When tetragonal SrRu2BP [I4mm] is calculated with DFT-r2SCAN, the plasma energy is 2.65 eV, the Fermi velocity vF (rms) is 4.67 ×10⁵ m/s, the ρλ is 34.0 ×10⁻¹⁶ Ω m², the ωp,min is 1.56 eV, the highest plasma frequency ωp in any direction is 3.05 eV and the product of resistivity and electron mean free path along the most favourable axis is 26.3 ×10⁻¹⁶ Ω m².
We ran DFT-r2SCAN on SrTaS3 [Pnma] and found that its plasma energy is 1.78 eV, its Fermi velocity vF (rms) is 3.88 ×10⁵ m/s, its ρλ is 65.9 ×10⁻¹⁶ Ω m², its ωp,min is 0.23 eV, its highest plasma frequency ωp in any direction is 3.04 eV and its product of resistivity and electron mean free path along the most favourable axis is 23.1 ×10⁻¹⁶ Ω m².
We ran DFT-r2SCAN on Pt15CuZn4 [P4/mmm] and found that its plasma energy is 5.56 eV, its Fermi velocity vF (rms) is 4.51 ×10⁵ m/s, its ρλ is 8.17 ×10⁻¹⁶ Ω m², its ωp,min is 5.35 eV, its highest plasma frequency ωp in any direction is 5.67 eV and its product of resistivity and electron mean free path along the most favourable axis is 7.72 ×10⁻¹⁶ Ω m².
We ran DFT-r2SCAN on hexagonal Ta6CoGa2 [P-62m] and found that its plasma energy is 3.68 eV, its Fermi velocity vF (rms) is 4.00 ×10⁵ m/s, its ρλ is 15.6 ×10⁻¹⁶ Ω m², its ωp,min is 2.04 eV, its highest plasma frequency ωp in any direction is 5.68 eV and its product of resistivity and electron mean free path along the most favourable axis is 6.70 ×10⁻¹⁶ Ω m².
When orthorhombic La6Ni2Al [Immm] is calculated with DFT-r2SCAN, the plasma energy is 1.98 eV, the Fermi velocity vF (rms) is 2.38 ×10⁵ m/s, the ρλ is 32.1 ×10⁻¹⁶ Ω m², the ωp,min is 1.79 eV, the highest plasma frequency ωp in any direction is 2.08 eV and the product of resistivity and electron mean free path along the most favourable axis is 29.4 ×10⁻¹⁶ Ω m².
When monoclinic Y4GeTeS2 [P2/m] is calculated with DFT-r2SCAN, the plasma energy is 3.53 eV, the Fermi velocity vF (rms) is 6.15 ×10⁵ m/s, the ρλ is 25.8 ×10⁻¹⁶ Ω m², the ωp,min is 2.94 eV, the highest plasma frequency ωp in any direction is 4.11 eV and the product of resistivity and electron mean free path along the most favourable axis is 20.0 ×10⁻¹⁶ Ω m².
When tetragonal Hf2ZrInC [P4/mmm] is calculated with DFT-r2SCAN, the plasma energy is 3.39 eV, the Fermi velocity vF (rms) is 4.22 ×10⁵ m/s, the ρλ is 18.4 ×10⁻¹⁶ Ω m², the ωp,min is 3.25 eV, the highest plasma frequency ωp in any direction is 3.65 eV and the product of resistivity and electron mean free path along the most favourable axis is 16.3 ×10⁻¹⁶ Ω m².
When tetragonal Pd3PtAu2 [P4/mmm] is calculated with DFT-r2SCAN, the plasma energy is 5.81 eV, the Fermi velocity vF (rms) is 5.51 ×10⁵ m/s, the ρλ is 9.72 ×10⁻¹⁶ Ω m², the ωp,min is 5.24 eV, the highest plasma frequency ωp in any direction is 6.07 eV and the product of resistivity and electron mean free path along the most favourable axis is 8.45 ×10⁻¹⁶ Ω m².
We ran DFT-r2SCAN on orthorhombic Ru3PdAl4 [Pmmm] and found that its plasma energy is 5.22 eV, its Fermi velocity vF (rms) is 5.53 ×10⁵ m/s, its ρλ is 12.2 ×10⁻¹⁶ Ω m², its ωp,min is 4.66 eV, its highest plasma frequency ωp in any direction is 5.69 eV and its product of resistivity and electron mean free path along the most favourable axis is 10.8 ×10⁻¹⁶ Ω m².
When monoclinic AgGaSn [Cm] is calculated with DFT-r2SCAN, the plasma energy is 7.20 eV, the Fermi velocity vF (rms) is 11.2 ×10⁵ m/s, the ρλ is 11.3 ×10⁻¹⁶ Ω m², the ωp,min is 6.24 eV, the highest plasma frequency ωp in any direction is 7.93 eV and the product of resistivity and electron mean free path along the most favourable axis is 9.98 ×10⁻¹⁶ Ω m².
We ran DFT-r2SCAN on Ca2InN [R-3m] and found that its plasma energy is 3.56 eV, its Fermi velocity vF (rms) is 6.40 ×10⁵ m/s, its ρλ is 28.0 ×10⁻¹⁶ Ω m², its ωp,min is 0.81 eV, its highest plasma frequency ωp in any direction is 4.32 eV and its product of resistivity and electron mean free path along the most favourable axis is 19.3 ×10⁻¹⁶ Ω m².
We ran DFT-r2SCAN on tetragonal Sr2AgIn3Sn4 [P-4m2] and found that its plasma energy is 4.66 eV, its Fermi velocity vF (rms) is 9.21 ×10⁵ m/s, its ρλ is 22.7 ×10⁻¹⁶ Ω m², its ωp,min is 1.62 eV, its highest plasma frequency ωp in any direction is 5.59 eV and its product of resistivity and electron mean free path along the most favourable axis is 16.2 ×10⁻¹⁶ Ω m².